{"formula": "Ti", "sg": "Fm-3m", "case": "(001) surface, 14.2 Å film", "xc": "PBE", "workfunction [eV]": 3.8, "experiment": "Ti (P63/mmc): work function 4.33 eV (approximate)"}
{"formula": "ordered Si0.5Ge0.5", "sg": "R-3m", "case": "Mg incorporated on the Ge sublattice (Mg_Ge), 1 in 14", "xc": "PBEsol", "substitution energy [eV]": 1.7}
{"formula": "TiSi6C7", "sg": "R3m", "case": "Al substituting for Si (site 6 of 6), 5.56% Al", "xc": "PBEsol", "remark": "doubtful", "total spin magnetic moment of the cell [μB]": 0.339, "maximum local spin moment [μB]": 0.030}
{"formula": "zinc-blende BP", "sg": "F-43m", "case": "(110) surface, 14.4 Å film", "xc": "PBE", "remark": "doubtful: it includes the strain energy of another functional's geometry", "surface formation energy [J m-2]": 2.0}
{"formula": "ordered Hg0.375Zn0.625Se", "sg": "Pm", "case": "As incorporated on the Se sublattice (As_Se) (site 5 of 8), 6.25% As", "xc": "PBE", "cell length a [angstrom]": 7.287, "b-axis lattice constant [angstrom]": 4.141, "c [angstrom]": 14.01, "⟨d⟩ from the doped site to its 4 NNs [angstrom]": 2.501, "volume change per atom [%]": -0.346}
{"formula": "(0001) Li3Al2 surface", "sg": "R-3m", "case": "14.1 Å film", "xc": "PBE+D3(BJ)", "remark": "doubtful: it includes the strain energy of another functional's geometry", "surface formation energy [J m-2]": 2.2}
{"formula": "In2AlGaSe4", "case": "2D slab", "xc": "PBE+D3(BJ)", "remark": "doubtful", "E_vac − E_VBM [eV]": 5.9}
{"formula": "Au2AgSn", "sg": "P-6m2", "case": "(11-20) surface, 6.3 Å film", "xc": "PBEsol", "workfunction [eV]": 4.5}
{"formula": "periclase (magnesium oxide)", "case": "neutral O vacancy defect (Vac_O), 32-atom cell, Mg-rich", "xc": "PBEsol", "energy of formation [eV]": 1.3}
{"formula": "(11-20) CdPbSeTe surface", "sg": "P3m1", "case": "11.6 Å film", "xc": "HSEsol", "E_vac − E_VBM [eV]": 5.3}
{"formula": "Fe2CoPdNi4", "sg": "Pmmm", "xc": "PBEsol", "cell length a [angstrom]": 3.526, "b-axis lattice constant [angstrom]": 3.605, "c [angstrom]": 7.052}
{"formula": "(110) ordered In0.5Al0.5Sb surface", "sg": "I-42d", "case": "4.5 Å film", "xc": "HSE06@PBE", "E_vac − E_VBM [eV]": 5.3}
{"formula": "(100) ordered Si0.5Sn0.5 surface", "sg": "Imm2", "case": "8.4 Å film, hydrogen-capped", "xc": "HSE06", "calculated bandgap [eV]": 1.7}
{"formula": "TiVO4", "sg": "Pmn21", "xc": "revTPSS", "remark": "doubtful: it includes the strain energy of another functional's geometry", "enthalpy of formation [eV per atom]": -2.6}
{"formula": "(110) BC8 tin surface", "case": "5.6 Å film, hydrogen-capped", "xc": "PBE", "calculated bandgap [eV]": 0.9, "experiment": "bulk Sn (α): band gap 0.0 eV (300 K, direct)"}
{"formula": "(0001) ilmenite-type magnesium metastannate surface", "case": "14.1 Å film", "xc": "HSE06@PBE", "E_vac − E_VBM [eV]": 7.4}
{"formula": "PdNiBi2", "sg": "P-3m1", "xc": "PBEsol", "average volume per atom [Å3/atom]": 21}
{"formula": "(10-10) w-boron nitride surface", "sg": "P63mc", "case": "6.6 Å film", "xc": "WC", "E_vac − E_VBM [eV]": 5.8}
{"formula": "NaLiAl2O4", "sg": "C2/m", "case": "neutral Na antisite on the Li site (Na_Li), 32-atom cell, from the pure elements", "xc": "r2SCAN+rVV10", "remark": "doubtful: it includes the strain energy of another functional's geometry", "energy of formation [eV]": 0.6}
{"formula": "CdZnAl4O8", "sg": "F-43m", "case": "neutral O vacancy defect (Vac_O) (next to 3 Al and 1 Cd), 28-atom cell", "xc": "HSE06@PBE", "calculated width of the largest electronic gap close to EF [eV]": 2.743, "calculated energy separation between the highest filled and lowest empty states [eV]": 2.743}
{"formula": "(010) ordered Ge0.5Si0.5O2 surface", "sg": "Pc", "case": "14.3 Å film", "xc": "WC", "remark": "doubtful: it includes the strain energy of another functional's geometry", "surface formation energy [J m-2]": 1.5}
{"formula": "Ca3AsSb", "sg": "Pmm2", "case": "La incorporated on the Ca sublattice (La_Ca) (6-fold site), under -1% of biaxial strain in the (001) plane (on the ordered crystal's own axes), 8.33% La", "xc": "rSCAN", "remark": "doubtful: the moment doesn't fit the electron count, so bands are partly filled on this k-mesh", "calculated width of the largest electronic gap close to EF [eV]": 0.652, "calculated energy separation between the highest filled and lowest empty states [eV]": 0.000}
{"formula": "MoReS2Se2", "sg": "Cm", "case": "sheet, 1 layer", "xc": "PBE+D3(BJ)", "remark": "doubtful", "workfunction [eV]": 4.7}
{"formula": "BeZrB", "sg": "P-6m2", "xc": "r2SCAN", "cell length a [angstrom]": 3.413, "c [angstrom]": 3.495, "ρ [g cm⁻³]": 5.231, "average nearest-neighbor distance ⟨dNN⟩ [angstrom]": 2.192, "shortest nearest-neighbor distance [angstrom]": 1.970}